Calculated properties

formula	space group	functional	formation enthalpy [eV/atom]	measured
CoGe7	P4/mmm	r²SCAN	0.30	-
Ga2Ge7	Pmna	r²SCAN	0.03	-
ZnSb	P63/mmc	r2SCAN+rVV10	0.10	ZnSb (Pbca): formation enthalpy -3.5 kcal/mol (298 K)
RuSr2IO6	P-1	r²SCAN	-1.84	-
YLa3O6	R-3	r²SCAN	-3.74	-
Li2CrNbO4	P63/mmc	r²SCAN	-2.52	-
Ni13Mn3Er4B4	Amm2	r²SCAN	-0.44	-
Al20Fe18Si	P2/m	r²SCAN	-0.20	-
LiC3F18P	P-1	r2SCAN+rVV10	-2.34	-
RuMn3TiP4	Cmcm	r2SCAN+rVV10	-0.65	-
CrNi2Ir	P42/mmc	r²SCAN	-0.10	-
RuTi2O6	P-31m	r²SCAN	-2.49	-